Calculations on TiBr₄* decomposition to TiBr₃* + Br* on the Si termination of C49-TiSi₂(021) in the a < c < b cell setting with harmonic transition-state theory on optB88-vdW//rev-vdW-DF2 (remark: the same calculation in rev-vdW-DF2 missed its lab check on barriers; an adsorbed state has a lower form, perhaps behind a barrier; DFT didn't follow the whole path) yield a log10(k_1/s⁻¹), forward step, T = 200 °C of 11.6, a log10(k_1/s⁻¹), forward step, T = 300 °C of 11.8 and a log10(k_1/s⁻¹), forward step, T = 400 °C of 11.8.
With r2SCAN, we obtain for an Y dopant on an Al site complexed with an O vacancy defect (Y_Al–Vac_O) in α-aluminium oxide (R-3c, No. 167) (spin state with total moment 1 μB for defect charge +1 and 0 μB for defect charge 0) (remark: such energies were too low in their lab check) a vertical luminescence energy for conduction-band electron capture, initial defect charge +1 of 2.16 eV, a vertical photoionization energy for electron emission from charge state 0 of 4.97 eV, a vertical emission energy for radiative capture of a hole by the defect in charge state 0 of 2.18 eV and a vertical valence-band-to-defect transition energy, initial charge +1 of 4.99 eV.
Calculations on Fe_Al at the perfect basal screw dislocation in AlN (aluminum nitride) (P6₃mc, No. 186) (Burgers vector 1/3⟨11-20⟩, line along ⟨11-20⟩, core structure: shuffle set, in the middle of a six-membered ring, one defect per 12.4 Å of line) with r2SCAN (remark: this method missed its lab check in Si) yield a segregation energy from the bulk (charge state 0) to the dislocation core (charge state -1), Fermi level at mid-gap, sign chosen so that positive means attraction of 0.68 eV, an E_b to the dislocation (q = +1, E_b > 0 attractive) of 1.06 eV, an E_b to the dislocation (q = 0, E_b > 0 attractive) of 0.59 eV, an E_b to the dislocation (q = -1, E_b > 0 attractive) of 1.32 eV and an E_b to the dislocation (q = -2, E_b > 0 attractive) of 1.91 eV.
Calculations on an O atom (neighbours In at 2.08 Å (which has 5 O), In at 2.18 Å (5 O), In at 2.24 Å (6 O), In at 2.53 Å (6 O); 1.98 Å from the defect) at an O vacancy (charge +2; the missing O was bonded to 3 In; nearest metals In at 2.0 Å, In at 2.0 Å, In at 2.2 Å, In at 3.4 Å and In at 3.4 Å) in non-crystalline In-Zn oxide of metal composition In:Zn = 2:1 with r2SCAN with half a core hole (remark: such values missed their lab check; a learned potential made the glass) yield an O K-edge XANES onset shift (same atom, with defect minus without) of 0.07 eV and an O K-edge absorption centroid shift relative to the same atom without the defect of -0.45 eV.